DFT results

compound & theory & remark & result \\
\hline
amorphous Si0.83Zr0.17O0.364N1.091 & r²SCAN+rVV10 & a learned potential made the glass & density 3.432 g/cm³; Young's modulus 190.167 GPa; mean coordination of the cations 4.337; mean bond length 1.827 Å; formation energy -1.577 eV/atom \\
amorphous 68.4TiO2–31.6La2O3 (mol%) & r²SCAN+rVV10 & a learned potential made the glass & density 5.236 g/cm³; Young's modulus 88.352 GPa; mean coordination of the cations 6.391; mean bond length 2.256 Å; formation energy -3.589 eV/atom \\
amorphous Al56Nb44 oxide & r²SCAN+rVV10 & a learned potential made the glass & density 3.99 g/cm³ \\
amorphous Ge10As5Te85 & r²SCAN+rVV10 & a learned potential made the glass & density 5.51 g/cm³ \\
amorphous Ti54Ni46 & DFT-r2SCAN & a learned potential made the glass & density 6.347 g/cm³; mean coordination 12.363; mean bond length 2.700 Å; formation energy -0.267 eV/atom \\
amorphous Zn61In39 oxide & r²SCAN+rVV10 & a learned potential made the glass & density 6.273 g/cm³; Young's modulus 100.833 GPa; mean coordination of the cations 4.768; mean bond length 2.070 Å; formation energy -1.635 eV/atom \\
amorphous Hf16.67Si16.67O66.67 & r²SCAN+rVV10 & a learned potential made the glass & density 5.45 g/cm³ \\
amorphous Al66La22Y12 oxide & r²SCAN+rVV10 & a learned potential made the glass & density 4.22 g/cm³ \\